Simulation summary

compound & space group & case & functional & remark & result \\
\hline
TaWSe4 & - & freestanding sheet & PBEsol & - & DOS within ~0.2 eV of EF 0.559 states/eV per atom \\
CdCuO2 & P3m1 & - & PBE & - & DOS within ~0.2 eV of EF 0.875 states/eV per atom; avg. Fermi velocity vF 1.606 10⁵ m/s \\
PdNiSi2 & Pmn21 & -3% uniaxial strain along [010] & PBE & - & DOS within ~0.2 eV of EF 0.269 states/eV per atom; stress along the uniaxial loading direction (positive for tension) -5.766 GPa \\
ZnGeN2 & P-6m2 & under an applied pressure of 8 GPa & LDA & - & DOS within ~0.2 eV of EF 0.285 states/eV per atom \\
TaTiC2 & R-3m & +2.4% uniaxial strain along [1-100] & PW91 & - & DOS within ~0.2 eV of EF 0.304 states/eV per atom; avg. Fermi velocity vF 6.455 10⁵ m/s \\
Cr3Si-type V3Ge & - & under uniaxial strain of +1% in the [111] direction & r2SCAN & - & DOS within ~0.2 eV of EF 1.394 states/eV per atom; energy difference ΔE with respect to the unstrained lattice 0.508 meV atom⁻¹; stress along the uniaxial loading direction (positive for tension) 1.528 GPa \\
H2TaVS6 & R3 & - & LDA & - & DOS within ~0.2 eV of EF 0.310 states/eV per atom \\
SnZr2CGe2 & I-4m2 & biaxially strained by -1.5% in the (001) plane & PBE & - & DOS within ~0.2 eV of EF 0.430 states/eV per atom; mean in-plane stress (negative in compression) -0.894 GPa \\
PbVCSn & P3m1 & with the lattice vectors of PbSiCSn & r2SCAN & - & DOS within ~0.2 eV of EF 0.611 states/eV per atom; avg. Fermi velocity vF 3.507 10⁵ m/s; spin polarization around the Fermi energy -1.73 %; largest on-site spin moment 1.969 μ_B \\
PbNbCSn & P3m1 & - & PBE & - & DOS within ~0.2 eV of EF 0.639 states/eV per atom \\
Hf2CN & R-3m & biaxially strained by -0.5% in the (0001) plane & PBEsol & - & DOS within ~0.2 eV of EF 0.219 states/eV per atom; avg. Fermi velocity vF 9.111 10⁵ m/s; energy difference ΔE with respect to the unstrained lattice 1.049 meV atom⁻¹; mean in-plane stress (negative in compression) -2.853 GPa \\
MoFe2B4 & Immm & +1.5% [001] uniaxial strain, lateral dimensions fixed & LDA (VWN) & - & DOS within ~0.2 eV of EF 0.579 states/eV per atom; spin polarization around the Fermi energy -59.44 %; largest on-site spin moment 0.689 μ_B \\
HfNb5 & P2/m & - & AM05 & - & DOS within ~0.2 eV of EF 1.431 states/eV per atom \\
LiPt6Pd & P4/mmm & -3% uniaxial strain along [001] & PBEsol & - & DOS within ~0.2 eV of EF 0.992 states/eV per atom; energy difference ΔE with respect to the unstrained lattice 7.177 meV atom⁻¹; stress along the uniaxial loading direction (positive for tension) -5.431 GPa \\
CuAl2 & Amm2 & at 1.5 GPa & PBEsol & doubtful & DOS within ~0.2 eV of EF 0.332 states/eV per atom \\
ZrPt3Si4 & Pm & biaxially strained by -1.5% in the (001) plane & PBEsol & - & DOS within ~0.2 eV of EF 0.516 states/eV per atom; energy difference ΔE with respect to the unstrained lattice 3.830 meV atom⁻¹; mean in-plane stress (negative in compression) -2.611 GPa \\